Formula  System  Theory  Remark  Mo–H bond length [Å]  Length of the shortest molybdenum–molybdenum bond [Å]  Longest Mo-Mo bond distance [Å]  r(Mo_surf–C_ads) [Å]
pristine molybdenum (110) substrate  surface Mo atom (bonded to H and 10 Mo, and to C of the adsorbate; level with the adsorbate-free surface's top heavy atom; one of 2 alike) beside reacted SiMe2(NMe2)2 (split into C5H15N2Si (on Mo) and CH3 (on Mo)), θ = 0.89 nm⁻²  r2SCAN+rVV10  other products may be lower  2.02  2.65  3.16  2.36